Crystal	Case	Method	Remark	Result
polar orthorhombic (Pca21) Hf0.5Zr0.5O2 with Lu on 3.12% of the cation sites and Ta on 3.12% of the cation sites	stress-free, one quasi-random Hf15Zr15LuTaO64 cell	r2SCAN+rVV10	-	ECN(Lu) 6.8; mean bond distance of Lu to its bonded neighbours 2.227 angstrom; ECN(Hf) 6.8; mean bond distance of Hf to its bonded neighbours 2.133 angstrom; ECN(Zr) 6.7; mean bond distance of Zr to its bonded neighbours 2.144 angstrom
perovskite LaLuO3	(001) film at -2% biaxial strain, space group P21/m	r2SCAN+rVV10	not checked against measurements	effective co-ordination number of lutetium 6; greatest distance of any Lu atom from its ideal site 0.00 angstrom; greatest distance of any O atom from its ideal site 0.74 angstrom